* MnAlO(PO4) (P2_1/c): r²SCAN+U elastic constant (C46) 9.9 GPa
* TaNbVO6 (P-31c): r²SCAN+U elastic constant (C11) 350 GPa, elastic constant (C12) 147 GPa, elastic constant (C13) 168 GPa, elastic constant (C33) 315 GPa, elastic constant (C44) 159 GPa, elastic constant (C15) -13.5 GPa
* La2Co2Sn (C2/c): r2SCAN elastic constant (C46) -4.0 GPa
* Rh5Sn3 (Cmmm): r2SCAN elastic constant (C44) 103 GPa, elastic constant (C55) 84.3 GPa, elastic constant (C66) 83.2 GPa
* Co3(C2O4)(SeO3)2 (C2/m): r²SCAN+U elastic constant (C11) 150 GPa, elastic constant (C12) 36.6 GPa, elastic constant (C13) 62.3 GPa, elastic constant (C22) 148 GPa, elastic constant (C23) 38.8 GPa, elastic constant (C33) 127 GPa
* Ca2ZnSbAs (P2_1/m): r²SCAN+rVV10 elastic constant (C46) 0.5 GPa
* La2SnS5 (Pbam): r2SCAN elastic constant (C11) 102 GPa, elastic constant (C12) 47.8 GPa, elastic constant (C13) 60.6 GPa, elastic constant (C22) 128 GPa, elastic constant (C23) 62.9 GPa, elastic constant (C33) 147 GPa
* RbNbO3 (P-1): r2SCAN elastic constant (C44) 19.6 GPa, elastic constant (C55) 24.5 GPa, elastic constant (C66) 23.8 GPa, elastic constant (C14) 2.1 GPa, elastic constant (C15) 2.3 GPa, elastic constant (C16) -6.8 GPa
* SrCaMg2Au4 (R-3m): r2SCAN elastic constant (C11) 103 GPa, elastic constant (C12) 49.4 GPa, elastic constant (C13) 33.0 GPa, elastic constant (C33) 54.9 GPa, elastic constant (C44) 21.8 GPa, elastic constant (C14) -3.2 GPa
* HfRhIrGa (I-4m2): r2SCAN elastic constant (C11) 300 GPa, elastic constant (C12) 186 GPa, elastic constant (C13) 172 GPa, elastic constant (C33) 329 GPa, elastic constant (C44) 102 GPa, elastic constant (C66) 148 GPa
* RbCd(CO3)F (P-6c2): r2SCAN elastic constant (C11) 74.3 GPa, elastic constant (C12) 33.7 GPa, elastic constant (C13) 32.3 GPa, elastic constant (C33) 94.8 GPa, elastic constant (C44) 14.9 GPa
* Ca5PtAg4 (P4/mmm): r2SCAN elastic constant (C11) 72.6 GPa, elastic constant (C12) 33.3 GPa, elastic constant (C13) 35.5 GPa, elastic constant (C33) 63.3 GPa, elastic constant (C44) 23.2 GPa, elastic constant (C66) 22.7 GPa
* La2Ru2B2C (C2/m): r2SCAN elastic constant (C44) 29.6 GPa, elastic constant (C55) 51.3 GPa, elastic constant (C66) 52.7 GPa, elastic constant (C15) 7.1 GPa, elastic constant (C25) 10.3 GPa, elastic constant (C35) -6.6 GPa
* Y3Cu11Si4 (P6_3/mmc): r2SCAN elastic constant (C11) 204 GPa, elastic constant (C12) 89.4 GPa, elastic constant (C13) 80.2 GPa, elastic constant (C33) 235 GPa, elastic constant (C44) 53.7 GPa
* HoMo6S8 (R-3): r2SCAN elastic constant (C15) 4.9 GPa
* Sc2RhIrGa4 (Amm2): r2SCAN elastic constant (C44) 10.5 GPa, elastic constant (C55) 60.1 GPa, elastic constant (C66) 76.4 GPa
* AuScTe2 (P2_1/c): r²SCAN+rVV10 elastic constant (C46) -10.0 GPa
* Sr5Nb4O15 (P-3c1): r2SCAN elastic constant (C11) 255 GPa, elastic constant (C12) 105 GPa, elastic constant (C13) 77.4 GPa, elastic constant (C33) 185 GPa, elastic constant (C44) 62.2 GPa, elastic constant (C14) 17.3 GPa
* Ca6Co(CN2)2N3 (P2_12_12): r2SCAN elastic constant (C11) 133 GPa, elastic constant (C12) 49.4 GPa, elastic constant (C13) 41.1 GPa, elastic constant (C22) 77.7 GPa, elastic constant (C23) 28.1 GPa, elastic constant (C33) 133 GPa
* Cu5Al (C2/m): r2SCAN elastic constant (C44) 97.7 GPa, elastic constant (C55) 47.5 GPa, elastic constant (C66) 97.3 GPa, elastic constant (C15) 33.0 GPa, elastic constant (C25) -0.2 GPa, elastic constant (C35) -33.8 GPa
* InSn2GeTe4 (P2/m): r²SCAN+rVV10 elastic constant (C46) 18.0 GPa
* Ca2NiC2 (C2/c): r2SCAN elastic constant (C46) -10.5 GPa
* Nb7Mn6 (R-3m): r2SCAN elastic constant (C11) 248 GPa, elastic constant (C12) 65.5 GPa, elastic constant (C13) 89.6 GPa, elastic constant (C33) 218 GPa, elastic constant (C44) 61.2 GPa, elastic constant (C14) 1.6 GPa
* YRuIn3 (Pm-3m): r2SCAN elastic constant (C11) 135 GPa, elastic constant (C12) 81.2 GPa, elastic constant (C44) 68.4 GPa